DFT results

RbCoF3 (space group Pm-3m) by revPBE => m_spin(Co) 2.55 μB [observed: RbCoF3 (phase not stated): ordered moment = 3 μB (for Co, 4.2 K)]
green phase CuDy2BaO5 by RPBE (remark: of the electrons alone, at long wavelengths) => n 2.49, optical anisotropy Δn 0.476